Computed values

- cubic beryllium chloride (BeCl2) in #217: r2SCAN0 calculated direct band gap 9.21 eV, ρ_calc 1.71 g/cm^3, energy above the convex hull of competing phases 18 meV atom⁻¹; vs lab value: BeCl2 (phase not stated): density 1.899 g/cm³ (298 K)
- trigonal CaZn2P2 in #164: HSE06 calculated direct band gap 1.94 eV
- orthorhombic Nd3SbO7 in #63: r2SCANh (remark: 4f levels left out) calculated direct band gap 4.70 eV
- cubic Cs2KMoF6 in #225: HSE06 calculated direct band gap 4.45 eV
- ZnBe2N2 in Cm: r2SCANh calculated direct band gap 3.94 eV, ρ_calc 4.51 g/cm^3
- cubic ordered CsI0.25Br0.75 in #229: HSE06 calculated direct band gap 5.33 eV
- monoclinic GdAlWO6 in #7: r2SCAN+U calculated direct band gap 3.23 eV
- zircon-type scandium arsenate: HSE06 calculated direct band gap 5.99 eV